First-principles data

- Ag2GaO3 in C2/m, no. 12: r2SCAN bulk modulus 140 GPa